First-principles data

Cd8SeS3Te4 (space group Pm) was studied in MS1 (remark: doubtful: it includes the strain energy of another functional's geometry), where its alloy formation enthalpy from the R3m parent compounds Cd₂SeTe and Cd₂STe equals 0.488 meV per atom.
TaNbC (space group #156) was studied in MS2 (remark: doubtful), where its mean carrier speed at the Fermi energy equals 3.628 10⁵ m/s.
Within PET-OMat-S (machine-learned potential), Mg₂Pd₃Zn₄ (space group #12) is found to have a volume of 15.3 A^3/atom.
Within r2SCAN, K₅LiSb₂ (space group #166) (remark: doubtful) is found to have a hole conductivity effective mass (directional harmonic mean) of 1.248 mₑ.